- hydroxylated monoclinic ZrO2(-111), with 4.5 bridging OH per nm², reaction Hacac → acac* + H* (by O-H scission; Hacac = acetylacetone (enol)), 1.33 nm² cell: rev-vdW-DF2//r²SCAN+rVV10 (remark: r2SCAN+rVV10 missed its lab check on barriers; a lower path may exist) activation barrier (from the adsorbed state) 0.15 eV, transition-state energy (relative to the separated reactants) -0.87 eV